Calculated properties

a-InGaZnO4, O atom (bonded to 3 Ga; 2.80 Å from the defect) at an O vacancy holding one H (charge +1; as H on metal; the missing O was bonded to 2 In, 1 Ga and 1 Zn; nearest metals Ga at 1.7 Å, In at 2.4 Å, Zn at 2.6 Å, In at 2.8 Å and Zn at 3.2 Å); DFT (r2SCAN) (remark: not checked against measurements; a learned potential made the glass; without the cell's charged background, about 0.2 eV higher per unit of positive charge; with the core hole its sign may differ); O 1s BE shift (initial state only) vs. mean O BE of the defect-free film: 0.07 eV; O 1s BE shift (initial state only, same atom, defective minus pristine): 0.02 eV